First-principles data

ordered Sc0.75Al0.25N (Cmmm, no. 65) / r²SCAN / longest distance from Sc to its first shell of neighbours 2.264 Å
BeCdSn2Sb4 (I-4, no. 82) / PET-OMAD-S (machine-learned potential) / formation energy 0.0 eV per atom
Mg3Al2Se6 (R3, no. 146) / PBEsol / formation energy -1.0 eV per atom
InGa2Al2As5 (Imm2, no. 44) / r²SCAN / volume 24 Å³ per atom
Mg5Co (P4/mmm, no. 123) / LDA / formation energy 0.1 eV per atom
LaRu2Ge2 (I4/mmm, no. 139) / WC / volume 18 Å³ per atom
TiZn2Si (P4/mmm, no. 123) / PET-OMat-S (machine-learned potential) / volume 14 Å³ per atom
PdNiAgSn (I-4m2, no. 119), constrained to the PdNiCuSn lattice / rev-vdW-DF2 / density of states within about 0.2 eV of the Fermi level 0.466 states/eV per atom / mean Fermi velocity 6.395 10⁵ m/s / largest spin moment on one atom 0.000 μB